Crystal  Symmetry  Theory  Result
Ni3RhPt4  I4/mmm  r2SCAN meta-GGA  average Ni Bader charge 0.45 e; average Rh Bader charge 0.12 e; average Pt Bader charge -0.37 e
PtMgSi  Pnma  r2SCAN meta-GGA  average Mg Bader charge 1.64 e; average Pt Bader charge -2.30 e; average Si Bader charge 0.66 e
InNi2La2  Pbam  r2SCAN meta-GGA  average La Bader charge 1.28 e; average Ni Bader charge -0.91 e; average In Bader charge -0.73 e
U3NaRb3S8  R-3m  r2SCAN+rVV10  average Rb Bader charge 0.82 e; average Na Bader charge 0.86 e; average U Bader charge 2.11 e; average S Bader charge -1.20 e
Fe2Ni5Pt2  C2/m  r2SCAN meta-GGA  average Fe Bader charge 0.50 e; average Ni Bader charge 0.03 e; average Pt Bader charge -0.57 e
LaRh2Ga5  Immm  r2SCAN meta-GGA  average La Bader charge 1.56 e; average Rh Bader charge -1.12 e; average Ga Bader charge 0.14 e
(NH4)2HPO3·H2O  P21/c  r2SCAN+rVV10  average N Bader charge -1.25 e; average H Bader charge 0.43 e; average P Bader charge 3.66 e; average O Bader charge -1.48 e
La4AlTe3  P2/c  r2SCAN+rVV10  average La Bader charge 1.45 e; average Al Bader charge -1.65 e; average Te Bader charge -1.38 e
SnCsBO3  P2_13  r2SCAN meta-GGA  average Cs Bader charge 0.86 e; average Sn Bader charge 1.33 e; average B Bader charge 2.40 e; average O Bader charge -1.53 e
ZnFeZr2  P4/mmm  r2SCAN meta-GGA  average Zr Bader charge 1.21 e; average Fe Bader charge -1.26 e; average Zn Bader charge -1.16 e
Ga4Ir2CoLa  R-3m  r2SCAN meta-GGA  average La Bader charge 1.50 e; average Co Bader charge 0.05 e; average Ir Bader charge -1.41 e; average Ga Bader charge 0.32 e
Bi2MnPdO6  R3  r2SCAN+U  average Bi Bader charge 1.94 e; average Mn Bader charge 1.67 e; average Pd Bader charge 1.37 e; average O Bader charge -1.15 e